DFT results

HSE predicts that a regular O atom near the interface of amorphous Al2O3 on amorphous InGaZn4O7 (0.2 Å into the amorphous Al2O3 from interface 1, total charge +1, reaction: O-H → H on another O, sought towards the channel's middle) (remark: one path at one site in one model; the reactants have a lower arrangement; not checked against measurements) has a forward barrier of 0.95 eV and a reaction energy (final less initial state) of -0.33 eV. r2SCAN molecular dynamics predicts that the recoil ejection of AlF from the surface of fluorinated α-Al2O3(1-102), with 8.2 terminal F and 8.2 bridging F per nm² (kick along the outward normal to the group AlF as a whole with ligands that it shared with its neighbours, which has 5 Al-O and 2 F-Al bonds to the surface and whose Al lies 3.19 Å below the highest atom, 1.22 nm² cell at 0 K, one trajectory after a recoil of 21.16 eV) has a magnetic moment within the AlF's atomic spheres (at 5.82 fs) of 0.00 μB, a magnetic moment within the AlF's atomic spheres (at 12.35 fs) of 0.00 μB, a magnetic moment within the AlF's atomic spheres (at 20 fs) of 0.00 μB, a magnetic moment within the AlF's atomic spheres (at 28.07 fs) of 0.00 μB, a magnetic moment within the AlF's atomic spheres (at 37.5 fs) of 0.00 μB and a magnetic moment within the AlF's atomic spheres (at 47.71 fs) of 0.00 μB. harmonic transition-state theory on RPBE//rev-vdW-DF2 gives Al(CH2CHCH2)(C2H5)2(ads) → Al(CH2CHCH2)(C2H5)(ads) + C2H5(ads) on mixed-terminated (Al/Rh) RhAl(110) a log10 of the forward rate constant in s⁻¹ (200 °C) of 12.9, a log10 of the forward rate constant in s⁻¹ (300 °C) of 13.1, a log10 of the forward rate constant in s⁻¹ (400 °C) of 13.1 and a log10 of the reaction probability per collision from the gas (300 °C) of -2.1. PBE0-D3(BJ) predicts that the gas-phase reaction BH2(iPr) → BH3 + propene (remark: the same calculation in ωB97M-V missed its lab check; the saddle lies below the separated products) has an activation enthalpy at 298 K (one step) of 64.5 kJ/mol and an activation entropy at 298 K and 1 bar (one step) of -5 J/(mol K). DD-PBE0 on HSE06 geometries gives Mg on Zn's site next to interstitial F in InGaZnO4 [P2/m] (Ga and Zn ordered in rows, charge 0, spin 1/2, about C1 symmetry, nucleus: Ga with 4 O at 1.81 to 1.86 Å, 1.81 Å from the atom with the most spin) (remark: a lower, rearranged state exists) a quadrupole coupling eQVzz/h of ⁶⁹Ga of -12.2 MHz and a net spin on the atom (in its Voronoi cell) of -0.009 electrons. r²SCAN gives the H-H pair (H(i)–H(i)) in ferroelectric orthorhombic HfO2 (in its lowest form at each charge) (remark: not checked against measurements) a lowest principal value of the elastic dipole (positive if it expands the crystal) (charge -2, Fermi level at the valence band top) of -0.5 eV, a middle principal value of the elastic dipole (positive if it expands the crystal) (charge -2, Fermi level at the valence band top) of 10.8 eV and a highest principal value of the elastic dipole (positive if it expands the crystal) (charge -2, Fermi level at the valence band top) of 19.1 eV. RPBE//rev-vdW-DF2 predicts that the reaction RuO(dmpd)* → Ru(dmpd)* + O* on Ru(10-11) (dmpd: 2,4-dimethylpentadienyl) has an activation barrier from the adsorbed reactant of 0.30 eV. CCSD(T)//ωB97X-D3(BJ) predicts that the gas-phase ion-pair formation e⁻ + ZrCpBr → ZrBr⁺ + Cp⁻ + e⁻ (remark: not checked against measurements) has a thermochemical threshold energy at 0 K of 9.87 eV. LAK + Landauer transport gives the Σ57 (227)[1-10] symmetric tilt grain boundary in CsCl-type IrAl (remark: the same calculation in r2SCAN missed its lab check on pure metals' clean boundaries; may not be converged) a specific resistance of 9.17 fΩ m², a mean electron reflection probability of 72.2 % and a Landauer conductance per area of 0.07872 ×10¹⁵ S/m². transition-state theory on optB88-vdW//r2SCAN+rVV10 predicts that MoO2Cl2 adsorbed on a full inhibitor layer of (dimethylamino)trimethylsilane (bound by SiMe3(NMe2) → SiC5H14N* + ½ H2; 1.8 per nm²) on bare Pt(111) surface (1.67 nm² cell) (remark: not checked against measurements; with estimated vibrations) has a Arrhenius activation energy of molecular desorption (400 °C) of 0.58 eV, a log10 of the rate constant of molecular desorption in s⁻¹ (250 °C) of 10.8, a log10 of the rate constant of molecular desorption in s⁻¹ (400 °C) of 12.1 and a log10 of the rate constant of molecular desorption in s⁻¹ (550 °C) of 12.9. r2SCAN+rVV10 predicts that the reaction MoCl5 → MoCl4* + Cl* (opening one of the surface's Si-O bonds) on amorphous SiO2 with 4.1 F per nm² (1.45 nm² cell) (remark: not checked against measurements; one patch of a glass that a learned potential made; the slab has a lower form) has a reaction energy (from the separated reactants to the adsorbed products) of -0.52 eV. ωB97M-V/SMD//B3LYP-D4 gives the first transition state in the aqueous cleavage of the Si-C bond of Si(OH)3-CH2NH2 (a cluster model of a low-k film, as made or after a plasma) by water (3 further explicit waters, in pure water, associative path; at this point: Si-O forms) a Si-C Wiberg bond order (bond to the leaving group) of 0.72, an intrinsic atomic orbital charge on the central Si of 1.80 e, an intrinsic atomic orbital charge on the leaving C of -0.58 e and a Si-O Wiberg bond order (forming bond) of 0.21.